La2Pb2S3OCl2 (Pm) / r²SCAN (remark: doubtful: the cell and its end members may not have kept one structure) / LaPbO₂Cl–LaPbS₂Cl mixing energy (P21/m endmembers as reference): 17.77 meV/atom